DFT (r2SCAN) run on Zn3BeO4 (space group Pmn21) finished: specific heat capacity at constant volume c_V (T = 298 K) = 0.542 J g⁻¹ K⁻¹